First-principles data

AuSi (gold silicide) (#194) by HSE06 → theoretical energy gap 0.00 eV
PdRu₇Ge₄ (palladium ruthenium germanide) (#164) by PBEsol → theoretical energy gap 0.00 eV